Computed values

Compound	Symmetry	System	Functional	Remark	Result
diamond cubic Si	-	Ta interstitial defect, charge 0, spin 1/2, about C3v symmetry, nucleus: Si with 4 Si at 2.36 Å, 5.93 Å from the atom with the most spin, mean of 3 alike	r2SCAN on HSE06 geometries	sensitive to the k-mesh	atomic spin population (Voronoi partitioning) 0.007 electrons
4H-SiC	-	Si vacancy complexed with a Ti atom occupying a Si lattice site, 4H polytype, charge -3, spin 1/2, on the hexagonal site of Si and the quasi-cubic site of Si, about C1 symmetry, nucleus: C with 3 Si at 1.83 Å, with the most spin	r2SCAN on HSE06 geometries	-	atomic spin population (Voronoi partitioning) 0.673 electrons
monoclinic HfO2	P21/c	Al on Hf's site next to a vacancy of O, charge 0, spin 1/2, on the O site with 3 Hf at a mean 2.08 Å, about C1 symmetry, nucleus: Hf with 6 O at 2.03 to 2.25 Å, 3.41 Å from the atom with the most spin	HSE06	-	atomic spin population (Voronoi partitioning) 0.236 electrons; s-projected spin magnetization within the atom's PAW sphere 0.004 electrons; p-projected spin magnetization within the atom's PAW sphere 0.006 electrons; d-orbital spin population in the atom's PAW sphere 0.105 electrons
α-quartz SiO$_{2}$	P3$_{2}$21	Mg atom occupying a Si lattice site complexed with a B atom occupying a Si lattice site, charge 0, spin 1/2, about C1 symmetry, nucleus: Si with 4 O at 1.59 to 1.72 Å, 2.43 Å from the atom with the most spin	HSE06	-	atomic spin population (Voronoi partitioning) 0.002 electrons; s-projected spin magnetization within the atom's PAW sphere -0.001 electrons; p-projected spin magnetization within the atom's PAW sphere -0.002 electrons; d-orbital spin population in the atom's PAW sphere 0.002 electrons
zincblende Si$_{0.5}$Ge$_{0.5}$	F-43m	Si vacancy, an ordered alloy, charge -2, spin 1, about C3v symmetry, nucleus: Ge with 4 Si at 2.40 to 2.42 Å, 4.12 Å from the atom with the most spin, mean of 6 alike	PBEsol on HSE06 geometries	the ground state is unsure	atomic spin population (Voronoi partitioning) 0.028 electrons
Si$_{2}$N$_{2}$O	Cmc2$_{1}$	Si vacancy, charge -1, spin 1/2, about C1 symmetry, nucleus: Si with 1 O at 1.63 Å and 3 N at 1.72 to 1.73 Å, 3.7 Å from the atom with the most spin	HSE06	this charge is never the stable one	atomic spin population (Voronoi partitioning) 0.001 electrons; d-orbital spin population in the atom's PAW sphere 0.001 electrons
beta-Si3N4	P63/m	B on Si's site next to C on Si's site, charge 0, spin 1/2, about C1 symmetry, nucleus: Si with 4 N at 1.72 to 1.73 Å, 1.72 Å from the atom with the most spin, the higher in isotropic coupling's size of 2 such	r2SCAN on HSE06 geometries	-	atomic spin population (Voronoi partitioning) 0.004 electrons